{"compound": "one Ta atom on free-standing pristine monolayer 1H-MoTe2", "method": "rev-vdW-DF2 on r2SCAN+rVV10 geometries", "remark": "not checked against measurements; the top is a crossing of two electronic states; a trap on the path costs more to leave; assumes that the spin changes freely", "penetration barrier through the sheet from the landing site [eV]": 0.27}
{"compound": "single Li atom on free-standing graphene with a six-atom vacancy (one ring removed) whose 6 edge atoms are each terminated by one H", "method": "rev-vdW-DF2 on r2SCAN+rVV10 geometries", "remark": "not checked against measurements", "penetration barrier through the sheet from the landing site [eV]": 1.11}
{"compound": "V single atom on pristine 1H-phase WSe2 monolayer, free-standing", "method": "rev-vdW-DF2 on r2SCAN+rVV10 geometries", "remark": "not checked against measurements; the top is a crossing of two electronic states; a trap on the path costs more to leave; assumes that the spin changes freely", "penetration barrier through the sheet from the landing site [eV]": 1.10}
{"compound": "one Li atom on free-standing monolayer 1T-HfS2 with one S vacancy in the upper face", "method": "r2SCAN+rVV10", "remark": "not checked against measurements; a trap on the path costs more to leave", "crossing barrier from the upper face to the lower face, with the landed adatom as initial state [eV]": 2.19, "permeation barrier through the sheet from the lower side, relative to the adsorption site where the atom lands [eV]": 2.25}
{"compound": "one Al atom on free-standing graphene with a single C vacancy whose 3 rim atoms are replaced by N", "method": "r2SCAN+rVV10", "remark": "not checked against measurements; leaving the opening costs more", "penetration barrier through the sheet from the landing site [eV]": 1.87}
{"compound": "one Rh atom on free-standing monolayer h-BN with a four-atom hole (one B and its three neighbours)", "method": "r2SCAN+rVV10", "remark": "not checked against measurements; the atom falls into the opening, which then holds it; a hop in from further out wasn't calculated; leaving the opening costs more", "penetration barrier through the sheet from the landing site [eV]": 0.00}
{"compound": "single Ca adatom on a free-standing pristine hexagonal SiO2 bilayer", "method": "rev-vdW-DF2 on r2SCAN+rVV10 geometries", "remark": "not checked against measurements", "penetration barrier through the sheet from the landing site [eV]": 1.53}
{"compound": "one Mg atom on free-standing monolayer h-BN with a four-atom hole (one N and its three neighbours) whose 6 rim atoms each carry one H", "method": "RPBE on r2SCAN+rVV10 geometries", "remark": "not checked against measurements", "penetration barrier through the sheet from the landing site [eV]": 2.01}
{"compound": "Sr single atom on pristine 1H-phase NbS2 monolayer, free-standing", "method": "rev-vdW-DF2", "remark": "not checked against measurements", "penetration barrier through the sheet from the landing site [eV]": 6.13}
{"compound": "single Ga atom on free-standing graphene with a double vacancy in its 555-777 reconstruction", "method": "RPBE on r2SCAN+rVV10 geometries", "remark": "not checked against measurements", "penetration barrier through the sheet from the landing site [eV]": 5.72}
{"compound": "Mg atom adsorbed on free-standing defective graphene with a tetravacancy, one C and its first-neighbour shell being absent", "method": "RPBE on r2SCAN+rVV10 geometries", "remark": "not checked against measurements; leaving the opening costs more", "penetration barrier through the sheet from the landing site [eV]": 0.04}
{"compound": "one Ir atom on substrate-free monolayer 1H-MoS2 with an isolated O_S point defect in the top S sublayer", "method": "r2SCAN+rVV10", "remark": "not checked against measurements", "crossing barrier from the upper face to the lower face, with the landed adatom as initial state [eV]": 2.28, "permeation barrier through the sheet from the lower side, relative to the adsorption site where the atom lands [eV]": 2.87}
{"compound": "one Cr atom on free-standing monolayer 1H-MoS2 with three empty S columns about one ring", "method": "HSE06+rVV10 on r2SCAN+rVV10 geometries", "remark": "not checked against measurements; assumes that the spin changes freely; leaving the opening costs more", "penetration barrier through the sheet from the landing site [eV]": 1.84}
{"compound": "one C atom on defective freestanding ML h-BN (single V_B)", "method": "r2SCAN+rVV10", "remark": "r2SCAN+rVV10 missed the one such barrier measured; only between two bound sites, not for getting free", "penetration barrier through the sheet from the landing site [eV]": 0.04}
{"compound": "one In atom on free-standing pristine monolayer 1H-MoSe2", "method": "rev-vdW-DF2 on r2SCAN+rVV10 geometries", "remark": "not checked against measurements", "penetration barrier through the sheet from the landing site [eV]": 4.99}
{"compound": "single Pt atom on freestanding 1H-MoTe2 monolayer with an Te divacancy formed by removing the top and bottom Te atoms of one column", "method": "rev-vdW-DF2 on r2SCAN+rVV10 geometries", "remark": "not checked against measurements; a trap on the path costs more to leave; leaving the opening costs more", "penetration barrier through the sheet from the landing site [eV]": 0.59}
{"compound": "Ti single atom on pristine 1H-phase TaS2 monolayer, free-standing", "method": "r2SCAN+rVV10 on rev-vdW-DF2 geometries", "remark": "not checked against measurements; noisy, as this method makes the sheet falsely magnetic", "penetration barrier through the sheet from the landing site [eV]": 3.84}
{"compound": "single Pd atom on a freestanding h-BN monolayer with a tetravacancy made by removing one nitrogen atom and its three nearest neighbours", "method": "rev-vdW-DF2 on r2SCAN+rVV10 geometries", "remark": "not checked against measurements; the top is a crossing of two electronic states; assumes that the spin changes freely; leaving the opening costs more", "penetration barrier through the sheet from the landing site [eV]": 0.03}
{"compound": "one Cl atom on defective freestanding ML h-BN (single V_B)", "method": "rev-vdW-DF2 on r2SCAN+rVV10 geometries", "remark": "r2SCAN+rVV10 missed the one such barrier measured; partly strain, at r2SCAN+rVV10's lattice constant", "penetration barrier through the sheet from the landing site [eV]": 1.83, "ETS for permeation (relative to the free atom) [eV]": -0.78, "energy relative to ½ Cl2 (at the transition state for passing through) [eV]": 0.64, "energy relative to an adatom on the pristine sheet (at the transition state for passing through) [eV]": -0.04}
{"compound": "one Ir atom on free-standing pristine graphene, at 6% biaxial tension", "method": "RPBE on r2SCAN+rVV10 geometries", "remark": "not checked against measurements", "penetration barrier through the sheet from the landing site [eV]": 2.77}
{"compound": "Zr adatom on a free-standing 1H-WS2 monolayer containing a single top-layer S vacancy", "method": "rev-vdW-DF2 on r2SCAN+rVV10 geometries", "remark": "not checked against measurements", "crossing barrier from the upper face to the lower face, with the landed adatom as initial state [eV]": 7.05, "permeation barrier through the sheet from the lower side, relative to the adsorption site where the atom lands [eV]": 3.61}
{"compound": "Zn single atom on defective free-standing 1H-TaS2 monolayer with one missing Ta atom", "method": "r2SCAN+rVV10 on rev-vdW-DF2 geometries", "remark": "not checked against measurements; a trap on the path costs more to leave; leaving the opening costs more; noisy, as this method makes the sheet falsely magnetic", "penetration barrier through the sheet from the landing site [eV]": 0.19}
{"compound": "one W atom on free-standing monolayer 1H-MoS2 with two S vacancies, one in each face and as close as they can be, at 6% biaxial tension", "method": "HSE06+rVV10 on r2SCAN+rVV10 geometries", "remark": "not checked against measurements", "penetration barrier through the sheet from the landing site [eV]": 1.26}
{"compound": "one Ag atom on free-standing monolayer graphene with a V2 defect singly H-terminated at all 4 rim sites", "method": "rev-vdW-DF2 on r2SCAN+rVV10 geometries", "remark": "not checked against measurements", "penetration barrier through the sheet from the landing site [eV]": 2.42}
{"compound": "one Cr atom on a free-standing octahedral (1T) PtS2 monolayer missing one S atom from its upper face", "method": "r2SCAN+rVV10", "remark": "not checked against measurements; from below, a trap on the path costs more to leave; assumes that the spin changes freely", "crossing barrier from the upper face to the lower face, with the landed adatom as initial state [eV]": 2.12, "permeation barrier through the sheet from the lower side, relative to the adsorption site where the atom lands [eV]": 1.84}
{"compound": "one Co atom on free-standing pristine graphene, at 6% biaxial tension", "method": "HSE06+rVV10 on r2SCAN+rVV10 geometries", "remark": "not checked against measurements", "penetration barrier through the sheet from the landing site [eV]": 2.76}
{"compound": "one Fe atom on free-standing graphene with a six-atom hole (one ring) whose 6 rim atoms each carry one F", "method": "HSE06+rVV10 on r2SCAN+rVV10 geometries", "remark": "not checked against measurements; a trap on the path costs more to leave; assumes that the spin changes freely", "penetration barrier through the sheet from the landing site [eV]": 0.97}
{"compound": "one Mo atom adsorbed on 4% biaxially tensile-strained free-standing pristine monolayer h-BN", "method": "r2SCAN+rVV10", "remark": "not checked against measurements; assumes that the spin changes freely", "penetration barrier through the sheet from the landing site [eV]": 4.67}
{"compound": "one vanadium atom on free-standing graphene with a double vacancy whose 4 edge atoms are replaced by oxygen", "method": "RPBE on r2SCAN+rVV10 geometries", "remark": "not checked against measurements; leaving the opening costs more", "penetration barrier through the sheet from the landing site [eV]": 0.12, "permeation barrier across the sheet, referenced to the lowest-energy site [eV]": 1.86}
{"compound": "single Re adatom on free-standing monolayer h-BN containing a B monovacancy with its 3 edge atoms substituted by O", "method": "HSE06+rVV10 on r2SCAN+rVV10 geometries", "remark": "not checked against measurements; the top is a crossing of two electronic states; a trap on the path costs more to leave; assumes that the spin changes freely", "penetration barrier through the sheet from the landing site [eV]": 2.11}
{"compound": "one Hf atom on free-standing monolayer 1H-NbS2 with one S vacancy in the upper face", "method": "RPBE on rev-vdW-DF2 geometries", "remark": "not checked against measurements", "crossing barrier from the upper face to the lower face, with the landed adatom as initial state [eV]": 1.79, "permeation barrier through the sheet from the lower side, relative to the adsorption site where the atom lands [eV]": 1.97}
{"compound": "one V atom on a free-standing octahedral (1T) HfSe2 monolayer missing one Se atom from the upper face and a nearest Se atom from the lower face", "method": "r2SCAN+rVV10", "remark": "not checked against measurements; the top is a crossing of two electronic states; the empty opening is metastable; assumes that the spin changes freely", "penetration barrier through the sheet from the landing site [eV]": 1.13, "permeation barrier across the sheet, referenced to the lowest-energy site [eV]": 1.33}